PBEsol on HSE06 geometries predicts that B on Al's site next to interstitial N in wurtzite AlN (space group P63mc) (charge +2, spin 1/2, about Cs symmetry, nucleus: Al with 4 N at 1.85 to 2.09 Å, 2.98 Å from the atom with the most spin, mean of 2 alike) (remark: the isotropic part lacks core polarization) has an isotropic component of the aluminum-27 hyperfine interaction of 33.6 MHz and a ²⁷Al dipolar hyperfine coupling b (A<sub>∥</sub> = a<sub>iso</sub> + 2b) of 4.51 MHz.
r2SCAN on HSE06 geometries gives substitutional gallium on the aluminum site neighboring substitutional magnesium on the aluminum site in sapphire (aluminum oxide) (charge +1, spin 1, about C1 symmetry, nucleus: Al with 6 O at 1.82 to 1.99 Å, 6.59 Å from the atom with the most spin) (remark: the isotropic part lacks core polarization) an isotropic component of the aluminum-27 hyperfine interaction of -9.74 MHz and a ²⁷Al dipolar hyperfine coupling b (A<sub>∥</sub> = a<sub>iso</sub> + 2b) of 0.27 MHz.